Calculated properties

We ran r²SCAN on LiNdO2(11-1) in P2_1/c (remark: 4f levels left out) and found that its E_vac − E_VBM is 4.24 eV. We ran r²SCAN on a (001)-oriented surface of indium gallium zinc oxide (ZnInGaO4) in P2_1/m and found that its E_vac − E_VBM is 6.71 eV.